V_O + 2 H near the m-HfO2(001)/a-SiO2 interface, 1.5 Å from interface 1, on the monoclinic HfO2 side by TASK (remark: one site in one model; the same calculation in HSE06 missed its lab check) => E(+2/0) − Ev, m-HfO2 3.25 eV, E(0/-1) − Ev, m-HfO2 4.80 eV, E(-1/-2) − Ev, m-HfO2 5.20 eV